Task: estimate the DFT-r2SCAN result for MgRhSi (P4/nmm).
Answer: EFG Vzz (Si) -1.91 ×10²¹ V/m² and EFG asymmetry parameter η at the Si site 0.00

Q: What does DFT-r2SCAN give for Zr2CoGa2 (C2/m)?
A: The EFG Vzz (Co) is 3.93 ×10²¹ V/m², the EFG asymmetry parameter η at the Co site is 0.08, the magnitude of CQ(Co) is 39.9 MHz and the position of the highest-frequency peak in the cobalt NQR spectrum is 8.55 MHz.